Calculated properties

C11H11NO4 [P-1] was studied in r2SCAN+rVV10, where its average volume of carbon atoms by Bader partitioning equals 9.0 Å3, its average volume of hydrogen atoms by Bader partitioning equals 4.5 Å3, its average volume of oxygen atoms by Bader partitioning equals 16.8 Å3 and its average volume of nitrogen atoms by Bader partitioning equals 12.5 Å3.

TaNb6Ru5 [Cmmm] was studied in r2SCAN, where its magnetization M equals 0.0 μ_B/atom.

Within r2SCAN, tetragonal Al3Ga4AgBa2 [P-4m2, #115] is found to have a rigidity modulus of 31.4 GPa, an elastic modulus (E) of 79.2 GPa, a Poisson's ratio ν of 0.26, a mass density of 5.39 g cm⁻³, a bulk modulus under hydrostatic loading of 55.0 GPa and a universal elastic anisotropy (AU) of 0.20.

Within r2SCAN, monoclinic In3Au2Sr2 [C2/m, #12] is found to have a maximum ρλ over the transport axes of 29.7 ×10⁻¹⁶ Ω m².

AgZnGa6 [C2/m] was studied in r2SCAN, where its σ_abs/V for a small spherical nanoparticle in water at λ = 400–700 nm equals 6.0 μm²/μm³ and its σ_abs/V for a small spherical nanoparticle in water at λ = 700–1350 nm equals 1.8 μm²/μm³.

SrAu [Cmcm] was studied in r2SCAN, where its elastic stiffness constant C11 equals 60.1 GPa, its elastic stiffness constant C12 equals 27.7 GPa, its elastic stiffness constant C13 equals 35.2 GPa, its elastic stiffness constant C22 equals 69.4 GPa, its elastic stiffness constant C23 equals 32.9 GPa and its elastic stiffness constant C33 equals 66.5 GPa.

triclinic Li4PoO5 [P-1, #2] was studied in r2SCAN, where its electron effective mass m* equals 0.70 m0.

The Mössbauer signal from 237Np nuclei in trigonal NpHgGeI6 [P312, #149] was studied in r2SCAN+rVV10, where its Np isomer shift relative to NpAl2 equals 5 mm/s.